Simulation summary

Q: What does r2SCAN give for NbN (Fm3̄m) ((110) biaxial tension, equal in-plane strains, zero out-of-plane normal stress) (remark: in r2SCAN the structure is unstable, or nearly so, even before it's strained)?
A: The mean in-plane Cauchy stress at a biaxial strain of 20% is 52.7 GPa, the mean in-plane Cauchy stress at a biaxial strain of 22% is 55.5 GPa, the mean in-plane Cauchy stress at a biaxial strain of 24% is 57.6 GPa, the mean in-plane Cauchy stress at a biaxial strain of 26% is 58.5 GPa, the mean in-plane Cauchy stress at a biaxial strain of 28% is 58.3 GPa and the mean in-plane Cauchy stress at a biaxial strain of 30% is 57.9 GPa.